| crystal | space group | functional | remark | enthalpy of formation [eV/atom] |
|---|---|---|---|---|
| Sr-Cu-Al compound SrCu2Al | #194 | PET-OMat-S (machine-learned potential) | - | -0.24 |
| ZrAu5Sb | P4/mmm | mBEEF | - | -0.31 |
| Ge2SSe | I41/amd | SCAN | - | -0.18 |
| Pb2Ge3C | #44 | PBEsol | - | 0.50 |
| ordered CdS0.5Se0.5 | #115 | PBEsol | - | -0.59 |
| Rh2Ga2Ge (rhodium gallium germanide) | #164 | r2SCAN+D3(BJ)-ATM | - | -0.51 |
| In3Ga2As4P | Cm | MACE-MPA-0 (machine-learned potential) | - | -0.28 |
| Nb-Pt-Pd compound Nb2PtPd3 | #25 | SCAN+rVV10 | - | -0.61 |
| Ba2OsH6 (barium osmium hydride) | #225 | HSE06 | - | -0.64 |
| LaPdAs (lanthanum palladium arsenide) | #216 | RPA@r2SCAN | - | -1.14 |
| TiV2N (titanium vanadium nitride) | #129 | PET-OMAD-S (machine-learned potential) | - | -1.00 |
| Ba2Ag3P (barium silver phosphide) | #25 | PBEsol | - | -0.45 |
| Sc2In3AlN6 (scandium indium aluminum nitride) | #65 | PET-OMAD-S (machine-learned potential) | - | -0.73 |
| CrW3Sb8 (chromium tungsten antimonide) | #89 | PBEsol | not the ground state | 0.23 |
| Fe5Ge (iron germanide) | #65 | PBEsol | doubtful: it relaxed to a cell whose proportions differ from the given one's by over 8% | -0.07 |
| Sr2Pd2FeRuGe4 | C222 | PBEsol | - | -0.57 |
| Cd2ZnSSe2 | #44 | r2SCAN | - | -0.80 |
| MgZnPbSnTe4 | #10 | SevenNet-l3i5 (machine-learned potential) | - | -0.39 |
| Li2ScMnSe4 | P2/m | r2SCAN+rVV10 | doubtful: it includes the strain energy of another functional's geometry | -1.42 |
| ZrWS4 (zirconium tungsten sulfide) | #10 | optB88-vdW | - | -1.34 |
| Ba3Sc2S6 (barium scandium sulfide) | #139 | PET-OMat-S (machine-learned potential) | - | -2.03 |
| Zr-Ir-Rh-Zn compound Zr3IrRh2Zn3 | #189 | PBEsol | - | -0.61 |
| Ti-Mn-Rh-Sn compound TiMnRhSn | #216 | LDA | - | -0.47 |
| Ba-Sr-Cu-Ag compound BaSrCuAg | #216 | HSE06 | - | -0.07 |